Task: estimate the r2SCAN result for alpha-molybdenum monoboride (6 GPa).
Answer: change in volume -1.769 %